Crystal & Symmetry & Theory & Density [g/cm³] & Energy above competing phases [meV/atom] & Cohesive energy [eV/atom] \\
\hline
As2 Ca2 O1 Sr2 & No. 139 & r2SCAN & 4.07 & -78 & 4.32 \\